DFT results

cubic Y₃AlB in Pm3̄m / r²SCAN / net spin moment 0.00 μ_B/atom
GaAl3N4 in P3m1 / r²SCAN+rVV10 / bulk modulus 210 GPa
hexagonal Nb₅MoB₁₂ in P6/mmm / isotropic Eliashberg theory in PBEsol / isotropic Eliashberg T_c 16.8 K
tetragonal MgCd₄S₅ in I4̄ / DD-r²SCANH with spin-orbit coupling / offset of the lowest direct gap above the band gap computed with DD-r²SCANH 0.00 eV
Na9TlCaPdSc4O14 in P-1 / r²SCAN / calculated minimum vertical gap between the valence and conduction bands 2.53 eV / calculated E_gap with SO coupling 2.46 eV
orthorhombic Cu₂PtO₃ in Cccm / r²SCAN+U / maximum local moment m_max 0.63 Bohr magnetons / μ_0M_s 0.00 T / energy by which FM order is favored over the best competing order -29 meV per magnetic atom
tetragonal TlCuCd₂Sb₂Se₄S₂ in I4̄2m / r²SCAN / shear modulus μ 12 GPa / E-modulus 31 GPa
hexagonal GST-147 / r²SCAN+rVV10 / V/N 31.7 Å^3/atom
B2 ruthenium aluminide in Pm3̄m, (110)-oriented surface / r²SCAN / surface energy per unit area 2.44 J m⁻²
trigonal NiS₂O₆F₂ in P3̄ / r²SCAN+U+rVV10 / mass density 3.08 g/cm3 / energy above the lowest-energy combination of other phases -45 meV/atom
Bi2O3 in Fd-3m / r²SCAN / mass density 8.54 g/cm3 / energy above the lowest-energy combination of other phases 36 meV/atom / atomisation energy per atom 3.86 eV atom⁻¹; vs experiment: Bi2O3 (P21/c): cohesive energy 3.61 eV per atom (heats of formation); Bi2O3 (bismite, P21/c): density 9 g/cm³
trigonal PtGe₂O₆ in P3̄1m / r²SCAN / V/N 9.7 Å^3/atom